First-principles data

DFT-r2SCAN gives L12 Ni₃Ge in Pm3̄m, #221 a volume of 11.0 Å³ per atom. DFT-r2SCAN gives RbBaAg2Te4 in Cmcm (no spin) a volume of 32.2 Å³ per atom. DFT-r2SCAN predicts that Ni₆MoNb in Pmm2, #25 has a volume of 11.8 Å³ per atom. DFT-r2SCAN predicts that SnZr₂Sc in Cmcm, #63 has a volume of 23.8 Å³ per atom. DFT-HSE06 gives Sn₂ZnCdCu₄S₈ in P4̄2m, #111 a volume of 20.9 Å³ per atom. DFT-r2SCAN gives Ga₃Cu₂Nb₂ in Cmcm, #63 a volume of 14.8 Å³ per atom. HSEsol predicts that In₂₀Bi₁₁AsSe₄₈ in F222, #22 has a volume of 27.7 Å³ per atom. r2SCANh predicts that CrCa₇Si₈Te₈O₄₈ in C2, #5 has a volume of 11.6 Å³ per atom.